With transition-state theory on optB88-vdW//r2SCAN+rVV10 (no better than guessing on published processes), we obtain for the initial uptake of bis(ethylcyclopentadienyl)ruthenium after the inhibitor 2,2,6,6-tetramethyl-3,5-heptanedione (enol) (100 Pa; a full layer wherever it stays) on adsorbate-free Ru(0001) against model SiOCH (methylated a-SiO<sub>2</sub>, 2.8 Si-bound CH<sub>3</sub> and 1.4 OH per square nanometre) (gas-phase precursor at a pressure of 10 Pa) (remark: r2SCAN+rVV10 missed its lab check on sticking probabilities; first steps on ideal surfaces, not a film's selectivity; one patch of a glass that a learned potential made; the limits are for a further step that takes 1 s or no time; the slab may have a lower form; this approach missed its lab check on selectivity; uptake on Ru(0001) is rough; uptake on SiOCH may be too high) a log10 uptake-rate ratio, Ru(0001) over SiOCH, at 150 °C (lower bound) of -0.8 and an upper limit of the common logarithm of the uptake rate on Ru(0001) divided by that on SiOCH, 150 °C of 2.9.